Calculated properties

In2SeS in P3m1, P3m1 order with 33% unlike pairs by r²SCAN+D3(BJ)-ATM -> formation energy -0.70 eV per atom
In2GaAlO6 in P-6m2, +2.4% biaxial strain parallel to (0001) by PW91 -> computed smallest direct gap 2.028 eV